DFT results

orthorhombic ordered Sn0.5Si0.25Ge0.25O2 (Immm, #71)
functional: HSEsol
remark: doubtful: it includes the strain energy of another functional's geometry
energy of mixing ΔE_mix (reference states: SnGeO4 and SnSiO4, both in space group Cmmm): 3.779 meV atom⁻¹